At the HSE06 level, Ca2SiB2O7 in P-421m shows an energy of formation of -2.9 eV per atom. At the HSE06 level, LaRb3F6 in P21/c, #14 shows a theoretical band gap of 8.1 eV. At the r2SCAN+U level, Tc2MnSrO6 in Pmc21, #26 shows a density of 6.21 g/cm³. At the r2SCAN+U level, TiFe3TlO7 in P312, #149 shows a volume of 14 Å³ per atom.